Formula & Symmetry & Functional & Result \\
\hline
NpMnZn₂O₆ & R-3, No. 148 & r2SCAN+U & ΔE_hull 73 meV/atom; mass density 7.18 g cm⁻³; heat of formation with spin-orbit effects included -2.356 eV per atom \\
RbFeZrSe3 & P21/m & r2SCAN+rVV10 & electron band mass 0.94 mₑ \\
Al₂MgSc & P4/mmm, No. 123 & r2SCAN meta-GGA & small-sphere absorption in water over the 400–700 nm range 13 μm²/μm³; small-sphere absorption in water over the 700–1350 nm range 5.3 μm²/μm³ \\
vanadium(II) phosphate (V₃(PO₄)₂) & P2₁/c, No. 14 & r2SCAN+U & m*_DOS (electrons) 0.76 mₑ; effective conduction band density of states (300 K) 1.7e+19 per cm³; energy difference from the first conduction band to the next with the same spin 0.10 eV; mh* 21 mₑ; mdh* 13 mₑ; effective density of states in the valence band at 300 K 1.2e+21 per cm³ \\
Al₂CoF₉ & C2/m, No. 12 & r2SCAN+U & average net Bader charge per Co atom 2.10 e; average net Bader charge per Al atom 2.66 e; average net Bader charge per F atom -0.82 e \\
RbNbSBr4 & C2 & r2SCAN+rVV10 & energy spacing of the two uppermost valence bands 0.02 eV \\
C₅H₃NI₂ & Fmm2, No. 42 & r2SCAN+rVV10 & m*_DOS (electrons) 1.1 mₑ; effective conduction band density of states (300 K) 2.7e+19 per cm³; energy separation between the two lowest conduction bands 0.38 eV; mh* 1.0 mₑ; mdh* 1.7 mₑ; effective density of states in the valence band at 300 K 5.3e+19 per cm³ \\
Al₇Cu₂Y₃ & R-3m, No. 166 & r2SCAN meta-GGA & bulk modulus B0 95 GPa \\
NaCuTiO3 & Pnma & r2SCAN + SOC & valence-band spin splitting 0.00 meV; spin-splitting parameter α of the valence band 0.00 eV Å; conduction-electron spin splitting 0.00 meV; conduction-band spin-splitting coefficient α 0.00 eV Å \\
TiSnSb & Fddd & r2SCAN meta-GGA & C11 166 GPa; C12 64.5 GPa; C13 46.9 GPa; C22 142 GPa; C23 50.8 GPa; C33 185 GPa \\
Ti6CN & P-31c & r2SCAN meta-GGA & G 50.1 GPa; elastic modulus 136 GPa; Poisson ratio 0.36; mass density 4.61 g cm⁻³; modulus of hydrostatic compression 159 GPa; universal elastic anisotropy (AU) 3.2 \\
Ti3MoGa & C2/m & r2SCAN meta-GGA & mean atoms-in-molecules (AIM) basin volume for Ti 12.5 Å3; mean atoms-in-molecules (AIM) basin volume for Mo 22.1 Å3; mean atoms-in-molecules (AIM) basin volume for Ga 20.8 Å3 \\